Computed values

H-passivated Si(100)-2×1 (one H on every dimer atom) after H-to-F exchange at an areal density of 5.1 nm⁻², recoil ejection of F from the surface, T = 0 K, cell area A = 1.18 nm², E_recoil = 6.846 eV, outward and ⊥ surface, outermost F bound to 1 surface Si, single trajectory by r²SCAN molecular dynamics => E⊥(F) at t = 6.76 fs 5.19 eV, E⊥(F) at t = 14.92 fs 3.26 eV, E⊥(F) at t = 23.92 fs 2.02 eV, E⊥(F) at t = 35.92 fs 1.27 eV, E⊥(F) at t = 52.42 fs 0.84 eV